Al4SrBaO8 in Imm2 / diffusion Monte Carlo on cohesion (with LDA's fixed nodes) / DMC cohesive energy: 6.23 eV per atom
wurtzite MgSe in P6_3mc / diffusion Monte Carlo on cohesion (with LDA's fixed nodes) / DMC cohesive energy: 3.57 eV per atom [measured: MgSe (phase not stated): cohesive energy = 662 kJ/mol (heats of formation)]